DFT results

| Crystal | Space group | Functional | Remark | Result | experiment |
|---|---|---|---|---|---|
| Cs2MgFeC6N6 | Fm-3m | DFT-HSE06 | - | ε_inf 2.74; refractive index n 1.65; refractive index anisotropy (Δn) 0.000; sub-gap reflectivity R 0.061; electronic polarizability 24.5 Å³ per formula unit | - |
| NbScSi2O8 | I-4m2 | DFT-HSE06 | - | ε_inf 4.05; refractive index n 2.01; refractive index anisotropy (Δn) 0.071; sub-gap reflectivity R 0.113; electronic polarizability 15.0 Å³ per formula unit | - |
| C2H8NNaO6P2 | P-1 | DFT-HSE06 | - | ε_inf 2.41; refractive index n 1.55; refractive index anisotropy (Δn) 0.046; sub-gap reflectivity R 0.047; electronic polarizability 14.1 Å³ per formula unit | - |
| MoWTe2Se2 | P-6m2 | DFT-HSE06 | - | ε_inf 13.4; refractive index n 3.66; refractive index anisotropy (Δn) 1.418; sub-gap reflectivity R 0.326; electronic polarizability 26.6 Å³ per formula unit | - |
| ZrSi2O6 | C2/c | DFT-HSE06 | - | ε_inf 2.88; refractive index n 1.70; refractive index anisotropy (Δn) 0.052; sub-gap reflectivity R 0.067; electronic polarizability 10.6 Å³ per formula unit | - |
| TaGaZn2N4 | Pmn2_1 | DFT-HSE06 | - | ε_inf 5.61; refractive index n 2.37; refractive index anisotropy (Δn) 0.088; sub-gap reflectivity R 0.165; electronic polarizability 14.1 Å³ per formula unit | - |
| CrSb(PO4)2 | P21/m | DFT-HSE06 | - | ε_inf 3.43; refractive index n 1.85; refractive index anisotropy (Δn) 0.115; sub-gap reflectivity R 0.089; electronic polarizability 16.2 Å³ per formula unit | - |
| Nd3Si2S8Br | C2/c | DFT-HSE06 | - | ε_inf 5.44; refractive index n 2.33; refractive index anisotropy (Δn) 0.064; sub-gap reflectivity R 0.160; electronic polarizability 47.1 Å³ per formula unit | - |
| Ru2Ho2O7 | Fd-3m | PBEsol+U | - | ε_inf 7.20; ionic dielectric constant 12.8; refractive index n 2.68; refractive index anisotropy (Δn) 0.000; sub-gap reflectivity R 0.209; electronic polarizability 20.6 Å³ per formula unit | - |
| NbInSrO5 | C2/c | DFT-r2SCAN | has imaginary modes | ε_inf 4.26; refractive index n 2.06; refractive index anisotropy (Δn) 0.093; sub-gap reflectivity R 0.121; electronic polarizability 14.9 Å³ per formula unit; ωLO,max 779 cm^-1 | - |
| cubic K2TeCl6 | - | r2SCAN and r2SCAN+rVV10 | has imaginary modes | ε_inf 3.33; refractive index n 1.82; refractive index anisotropy (Δn) 0.000; sub-gap reflectivity R 0.085; electronic polarizability 26.4 Å³ per formula unit; ωLO,max 311 cm^-1 | - |
| BaSi4O9 | P-6c2 | DFT-HSE06 | - | ε_inf 2.70; refractive index n 1.64; refractive index anisotropy (Δn) 0.023; sub-gap reflectivity R 0.059; electronic polarizability 14.8 Å³ per formula unit | - |
| Sr2H3I | P-3m1 | DFT-HSE06 | - | ε_inf 4.15; refractive index n 2.04; refractive index anisotropy (Δn) 0.032; sub-gap reflectivity R 0.117; electronic polarizability 14.6 Å³ per formula unit | - |
| Mg2TeSe | R3m | DFT-HSE06 | - | ε_inf 4.63; refractive index n 2.15; refractive index anisotropy (Δn) 0.004; sub-gap reflectivity R 0.134; electronic polarizability 15.5 Å³ per formula unit | - |
| Ca2SrBa3S6 | C2/m | r2SCAN and r2SCAN+rVV10 | - | ε_inf 4.53; ionic dielectric constant 7.44; refractive index n 2.13; refractive index anisotropy (Δn) 0.013; sub-gap reflectivity R 0.130; electronic polarizability 43.8 Å³ per formula unit | - |
| V3ZrO9 | Cc | DFT-HSE06 | - | ε_inf 3.93; refractive index n 1.98; refractive index anisotropy (Δn) 0.059; sub-gap reflectivity R 0.108; electronic polarizability 26.1 Å³ per formula unit | - |
| AgSO3 | P2_1/c | DFT-HSE06 | - | ε_inf 2.77; refractive index n 1.66; refractive index anisotropy (Δn) 0.030; sub-gap reflectivity R 0.062; electronic polarizability 6.74 Å³ per formula unit | - |
| BaNaP3O6N3H3 | C2/m | DFT-r2SCAN | - | ε_inf 2.71; ionic dielectric constant 4.50; refractive index n 1.65; refractive index anisotropy (Δn) 0.036; sub-gap reflectivity R 0.060; electronic polarizability 17.4 Å³ per formula unit | - |
| stillwellite-type SrBPO5 | - | DFT-HSE06 | - | ε_inf 2.66; refractive index n 1.63; refractive index anisotropy (Δn) 0.019; sub-gap reflectivity R 0.058; electronic polarizability 7.89 Å³ per formula unit | - |
| Mg3LaAs3 | P6_3/mmc | r2SCAN and r2SCAN+rVV10 | has imaginary modes | ε_inf 8.85; refractive index n 2.98; refractive index anisotropy (Δn) 0.081; sub-gap reflectivity R 0.247; electronic polarizability 30.5 Å³ per formula unit; ωLO,max 360 cm^-1 | - |
| NH4Al(CO3)(OH)2 | Pnma | r2SCAN and r2SCAN+rVV10 | - | ε_inf 2.46; ionic dielectric constant 3.11; refractive index n 1.57; refractive index anisotropy (Δn) 0.131; sub-gap reflectivity R 0.049; electronic polarizability 8.58 Å³ per formula unit | - |
| triclinic WO3 | P-1 | DFT-r2SCAN | - | ε_inf 5.30; ionic dielectric constant 32.9; refractive index n 2.30; refractive index anisotropy (Δn) 0.274; sub-gap reflectivity R 0.156; electronic polarizability 7.53 Å³ per formula unit | WO3 (P21/c): electronic permittivity 5 (300 K), refractive index 2.3, size of the birefringence 0.42 (single crystal, 298 K, maximum birefringence, modified Chaulnes method) |
| SiNF | Pmn2_1 | r2SCAN and r2SCAN+rVV10 | - | ε_inf 2.84; ionic dielectric constant 2.43; refractive index n 1.69; refractive index anisotropy (Δn) 0.193; sub-gap reflectivity R 0.065; electronic polarizability 3.06 Å³ per formula unit | - |
| MgBaSiO4 | P6_3 | DFT-r2SCAN | - | ε_inf 2.80; refractive index n 1.67; refractive index anisotropy (Δn) 0.001; sub-gap reflectivity R 0.063; electronic polarizability 9.42 Å³ per formula unit; ωLO,max 997 cm^-1 | - |